Calculated properties

1. insertion of CFCl into the H3Si–SiH3 bond: ωB97M-V (Psi4) insertion barrier 26.61 kJ/mol, reaction energy -257.10 kJ/mol, singlet-triplet gap of the attacker 159.59 kJ/mol
2. the insertion of SiHCl into H3Si-SnH3: CCSD(T) at the basis limit insertion barrier 8.43 kJ/mol, reaction energy -188.34 kJ/mol, singlet-triplet gap of the attacker 148.18 kJ/mol